According to PBEsol, Cs2PdCl6 (Fm-3m) (remark: doubtful) has an orientationally averaged effective hole mass (harmonic average) of 1.911 m0.

According to PBE, F8Pb3Sn (Pm-3m, No. 221) has an orientationally averaged effective hole mass (harmonic average) of 2.305 m0.